Formula, System, Functional, Remark, Result
β-gallium sesquioxide, "As_O, charge +1, on the O site with 3 Ga at 1.84 to 1.94 Å, atom: Ga with 3 O at 1.85 to 1.90 Å and 1 As at 2.29 Å, 2.3 Å from the defect", HSE06 ΔSCF on r2SCAN geometries, "such values missed their lab check, which had only other elements", Ga 2p binding energy shift with respect to the corresponding site in the pristine bulk 0.33 eV; Ga 2p core-level binding energy shift relative to the average over Ga sites in the perfect crystal 0.29 eV
amorphous InGaZnO4 cooled from the melt at 3 K/ps, metal with a share of the trapped electrons at an O vacancy (charge 0), HSE06 ΔSCF on r2SCAN geometries, not checked against measurements; a learned potential made the glass, mean Ga 2p core-level binding-energy shift over 19 Ga sites (relative to the Ga mean in the defect-free film) -0.42 eV; minimum Ga 2p core-level binding-energy shift over 19 Ga sites (relative to the Ga mean in the defect-free film) -0.99 eV; ΔBE(Ga 2p) relative to the Ga mean in the defect-free film (max of 19 Ga sites) 0.09 eV; 1σ of the Ga 2p CLS (N = 19 sites with Ga as that atom) 0.29 eV
amorphous In-Ga-Zn-O (In:Ga:Zn = 3:1:1), "Ga atom (neighbours O at 1.82, 1.83, 1.86 and 1.94 Å; nearest metal In at 2.91 Å; 2.67 Å from the defect) at interstitial H (charge +1; as a hydroxyl; nearest metals Zn at 2.4 Å, In at 2.6 Å, Ga at 2.7 Å, In at 3.1 Å and In at 3.1 Å)", LAK ΔSCF on r2SCAN geometries, "not checked against measurements; a learned potential made the glass; without the cell's charged background, about 0.2 eV higher per unit of positive charge", Ga 2p core-level binding energy shift relative to the Ga average in the defect-free film 0.27 eV